According to PBEsol on HSE06 geometries, the Cd<sub>Si</sub> defect in diamond cubic Si (charge +1, spin 3/2, about Td symmetry, nucleus: Si with 3 Si at 2.33 Å and 1 Cd at 2.58 Å, 2.58 Å from the atom with the most spin, mean of 4 alike) (remark: the isotropic part lacks core polarization) has an A<sub>iso</sub>(²⁹Si) of -13.9 MHz and an axial component b of the ²⁹Si hyperfine tensor (A∥ = a + 2b) of -8.20 MHz.